Computed values

Crystal, Case, Theory, Spin population summed over all N atoms [electrons], Spin population summed over all Si atoms [electrons]
beta-silicon nitride, "antisite silicon on the nitrogen sublattice, +2 charge state, spin-1/2, at the N site with 3 Si neighbors at an average distance of 1.73 Å, near-C1 symmetry", PBEsol on HSE06 geometries, 0.46, 0.54